LaF3 surface with (0001) orientation, reaction La* + 3 F* + 3 Al(CH3)3(g) → La vacancy + La(CH3)3(g) + 3 AlF(CH3)2(g) at a top La atom (originally bonded to 9 F), surface unit cell of 1.33 nm² / RPBE//r2SCAN+rVV10 (remark: r2SCAN+rVV10 missed its lab check on which materials etch) / energy of the overall reaction per atom removed 5.24 eV
fluorinated β-Ga2O3(010), θ(F) = 11.6 nm⁻², reaction Ga* + 3 F* + 2 H2O(g) → Ga vacancy + GaF(OH)2(g) + 2 HF(g) at a top Ga atom (originally bonded to 3 F and 2 O), surface unit cell of 1.37 nm² / r2SCAN+rVV10 (remark: this method missed its lab check on which materials etch; the surface is metastable, as it has a lower form) / energy of the overall reaction per atom removed 5.36 eV
fluorinated α-phase Al2O3(0001) with 10.2 F per square nanometre, reaction Al* + 3 F* + H(Me2amd)(g) → Al vacancy + AlF2(Me2amd)(g) + HF(g) (Me2amd = N,N'-dimethylacetamidinate) at a top Al atom (originally bonded to 3 F and 3 O), reconstructed surface, 1.37 nm² cell / HSE06-D3(BJ)//r2SCAN+rVV10 (remark: r2SCAN+rVV10 missed its lab check on which materials etch; the starting site has a lower form; the surface has many rebuilt forms, and lower ones may exist) / energy of the overall reaction per atom removed 4.06 eV
ZnF2 bulk [P42/mnm], etch reaction ZnF2(s) + 2 HNMe2(g) → Zn(NMe2)2(g) + 2 HF(g) / rev-vdW-DF2//r2SCAN+rVV10 (remark: only r2SCAN+rVV10 has a lab check's verdict) / energy of the overall reaction per atom removed 3.31 eV
ScF3(100), fivefold site, reaction Sc* + 3 F* + 3 HBr(g) → Sc vacancy + ScBr3(g) + 3 HF(g) at a top Sc atom (originally bonded to 5 F), surface unit cell of 1.62 nm² / r2SCAN+rVV10 (remark: this method missed its lab check on which materials etch; the vacancy's form may be peculiar to r2SCAN+rVV10) / energy of the overall reaction per atom removed 5.70 eV
MgCl2 surface with (10-14) orientation, reaction Mg* + 2 Cl* + 2 NH3(g) → Mg vacancy + Mg(NH2)2(g) + 2 HCl(g) at a top Mg atom (originally bonded to 5 Cl), surface unit cell of 1.56 nm² / r2SCAN+rVV10 (remark: this method missed its lab check on which materials etch) / energy of the overall reaction per atom removed 6.48 eV
F-terminated m-HfO2(-111) (18.3 F nm⁻²), reaction Hf* + 4 F* + NH3(g) → Hf vacancy + HfF4(NH3)(g) at a top Hf atom (originally bonded to already come out onto the surface, 6.3 Å from its site, and has 6 F), reconstructed surface, 1.31 nm² cell / HSE06-D3(BJ)//r2SCAN+rVV10 (remark: not checked against measurements; the surface has many rebuilt forms, and lower ones may exist; the surface is metastable, as it has a lower form) / energy of the overall reaction per atom removed 1.58 eV
amorphous form of AlOF, reaction Al* + 3 F* + 3 Ga(NMe2)3(g) → Al vacancy + Al(NMe2)3(g) + 3 GaF(NMe2)2(g) at a top Al atom (originally bonded to 4 F and 2 O), reconstructed surface, 1.39 nm² cell / RPBE//r2SCAN+rVV10 (remark: r2SCAN+rVV10 missed its lab check on which materials etch; one site of one small amorphous model) / energy of the overall reaction per atom removed 3.70 eV
α-AlF3(01-12) with one extra AlF3 formula unit, reaction Al* + 3 F* + 2 CH4(g) → AlF(CH3)2(g) + 2 HF(g) at the added Al atom (originally bonded to 5 F), surface unit cell of 1.92 nm² / r2SCAN+rVV10 (remark: this method missed its lab check on which materials etch) / energy of the overall reaction per atom removed 7.31 eV
InF3 bulk [R-3c], etch reaction InF3(s) + 3 H2(g) → InH3(g) + 3 HF(g) / rev-vdW-DF2//r2SCAN+rVV10 (remark: only r2SCAN+rVV10 has a lab check's verdict) / energy of the overall reaction per atom removed 4.19 eV
ZrF4 bulk [C2/c], etch reaction ZrF4(s) + 2 Hdmae(g) → ZrF2(dmae)2(g) + 2 HF(g) (dmae = 2-dimethylaminoethoxide) / r2SCAN+rVV10 / energy of the overall reaction per atom removed 2.30 eV
fluorinated (111) facet of bixbyite In2O3 carrying 3.4 F per square nanometre, reaction In* + 3 F* + 2 C2H6(g) → In vacancy + InF(C2H5)2(g) + 2 HF(g) at a top In atom (originally bonded to 3 O and 3 F), surface unit cell of 1.78 nm² / rev-vdW-DF2//r2SCAN+rVV10 (remark: r2SCAN+rVV10 missed its lab check on which materials etch) / energy of the overall reaction per atom removed 6.82 eV
bulk ZnO [P63mc], etch reaction ZnO(s) + 2 HCl(g) + 2 THF(g) → ZnCl2(THF)2(g) + H2O(g) / rev-vdW-DF2//r2SCAN+rVV10 (remark: only r2SCAN+rVV10 has a lab check's verdict) / energy of the overall reaction per atom removed -1.51 eV
NiCl2 surface with (10-14) orientation, reaction Ni* + 2 Cl* + 2 THF(g) → Ni vacancy + NiCl2(THF)2(g) at a top Ni atom (originally bonded to 5 Cl), surface unit cell of 1.44 nm² / rev-vdW-DF2//r2SCAN+rVV10 (remark: not checked against measurements) / energy of the overall reaction per atom removed 1.38 eV
LiF bulk [Fm-3m], etch reaction LiF(s) + HNMe2(g) → Li(NMe2)(g) + HF(g) / r2SCAN+rVV10 / energy of the overall reaction per atom removed 4.73 eV
GaF3(01-12) with one added GaF3 unit, reaction Ga* + 3 F* + 2 HCl(g) → GaFCl2(g) + 2 HF(g) at the added Ga atom (originally bonded to 6 F), 2.01 nm² cell / rev-vdW-DF2//r2SCAN+rVV10 (remark: r2SCAN+rVV10 missed its lab check on which materials etch) / energy of the overall reaction per atom removed 1.39 eV